Calculated properties

Crystal	Symmetry	Functional	Result
Ca3TiOS4	P-1	DFT (r2SCAN)	volume 20.4 A^3/atom
TaGa2Ge2	P4mm	DFT (r2SCAN)	formation energy 0.06 eV per atom